(benzene)(1,3-cyclohexadiene)ruthenium adsorbed on a full inhibitor layer of butanethiol (bound by BuSH → C4H9S* + ½ H2; 6.1 per nm²), less one molecule per cell, on bare Cu(111) surface (1.48 nm² supercell) was studied in transition-state theory on optB88-vdW//r²SCAN+rVV10 (remark: not checked against measurements; with estimated vibrations), where its log10 k_des (k_des in s⁻¹) for desorption of the intact molecule at 150 °C equals 10.0, its log10 k_des (k_des in s⁻¹) for desorption of the intact molecule at 250 °C equals 11.6 and its log10 k_des (k_des in s⁻¹) for desorption of the intact molecule at 350 °C equals 12.6.

The reaction Mo(CO)6 → Mo(CO)5* + CO* at a full inhibitor layer of thiophene (bound by thiophene → C4H3S* + ½ H2; 3.9 per nm²) on bare TiN(100) surface (1.78 nm² supercell, gas pressure 10 Pa) was studied in transition-state theory on optB88-vdW//r²SCAN+rVV10 (remark: not checked against measurements; from a constrained structure, not a true saddle; its electronic state is in doubt; the final products' energy is unknown; the inhibitors move aside, over an unknown barrier; with estimated vibrations), where its lg(r_net / s⁻¹) per site, competing pathways excluded, T = 150 °C equals -26.5, its lg(r_net / s⁻¹) per site, competing pathways excluded, T = 250 °C equals -21.8 and its lg(r_net / s⁻¹) per site, competing pathways excluded, T = 350 °C equals -18.6.

The reaction O-[C3H9Si]* + InCp → O-In* + [C3H9Si]C5H5 (InCp = (cyclopentadienyl)indium) at a full inhibitor layer of (dimethylamino)trimethylsilane (bound by SiMe3(NMe2) + H* → SiC3H9* + C2H7N; 2.5 per nm²) on amorphous HfO2 with 6.7 OH per 100 Å² of surface (1.19 nm² supercell) was studied in ωB97M-V//r²SCAN+rVV10 (remark: not checked against measurements; a higher saddle may lie on the way; from a constrained structure, not a true saddle; one patch of a glass that a learned potential made), where its ΔE‡ relative to the separated reactants equals 1.93 eV and its E_a from the adsorbed state equals 2.70 eV.

Within optB88-vdW//r²SCAN+rVV10, the reaction Mo(PhEt)2 → Mo(PhEt)* + PhEt (Mo(PhEt)2 = bis(ethylbenzene)molybdenum) on amorphous SiO2 with 4.1 Si-CH3 per nm² (1.45 nm² cell) (remark: not checked against measurements; may include the release of crowding strain; one patch of a glass that a learned potential made; the slab may have a lower form) is found to have a net reaction energy with reactants and products at infinite separation of 2.02 eV.

Within transition-state theory on rev-vdW-DF2//r²SCAN+rVV10, the reaction [C4H7O2]* + Ru(tmm)(CO)3 → [C4H7O2]Ru(tmm)(CO)2* + CO (Ru(tmm)(CO)3 = tricarbonyl(trimethylenemethane)ruthenium) at a full inhibitor layer of butanoic acid (bound by nPrCOOH → C4H7O2* + ½ H2; 6.3 per nm²) on bare Ru(0001) surface (1.57 nm² supercell, gas pressure 10 Pa) (remark: not checked against measurements; from a constrained structure, not a true saddle; with estimated vibrations) is found to have an Arrhenius activation energy of the reaction from the adsorbed state at 250 °C of 5.67 eV, a log10 of the forward rate constant from the adsorbed state (s⁻¹) at 250 °C of -42.1 and a log10 of the reaction probability per surface collision at 250 °C of -58.0.

Within optB88-vdW//r²SCAN+rVV10, HfCl4 adsorbed on a full inhibitor layer of (dimethylamino)trimethylsilane (bound by SiMe3(NMe2) → SiC3H9* + C2H6N*; 1.2 per nm²) on W(110) with a (2×1) array of threefold-coordinated O adatoms at a coverage of 0.5 ML (1.70 nm² supercell) (remark: not checked against measurements) is found to have an adsorption energy of the intact molecule, negative when bound of -1.58 eV.

The reaction [C6H5O]* + Hf(NMe2)4 → NMe2* + [C6H5O]Hf(NMe2)3 (Hf(NMe2)4 = tetrakis(dimethylamido)hafnium) at a full inhibitor layer of phenol (bound by phenol → C6H5O* + H*; 1.7 per nm²), less one molecule per cell, on amorphous Si3N4, surface groups: 4.3 NH2/nm² + 4.3 NH/nm² (1.16 nm² supercell, gas pressure 10 Pa) was studied in transition-state theory on HSE06-D3(BJ)//r²SCAN+rVV10 (remark: not checked against measurements; from a constrained structure, not a true saddle; its edge-sharing tetrahedra may be unusually reactive; one patch of a glass that a learned potential made; the slab has a lower form; with estimated vibrations), where its lg(r_net / s⁻¹) per site, competing pathways excluded, T = 150 °C equals -7.9, its lg(r_net / s⁻¹) per site, competing pathways excluded, T = 250 °C equals -7.6 and its lg(r_net / s⁻¹) per site, competing pathways excluded, T = 350 °C equals -7.3.